First-principles data

Q: What does HSE06 on r2SCAN geometries give for a Zn atom (bonded to 4 O; 3.75 Å from the defect) at an O vacancy (charge +2; the missing O was bonded to 1 In, 1 Ga and 1 Zn; nearest metals In at 2.4 Å, Zn at 2.5 Å, Ga at 3.0 Å, Ga at 3.4 Å and Zn at 3.8 Å) in InGaZnO₄ (amorphous, low density, 4.75 g/cm³) (remark: such values missed their lab check; a learned potential made the glass; includes a lasting rearrangement of the glass)?
A: The QCC C_Q for Zn-67 is 20.4 MHz.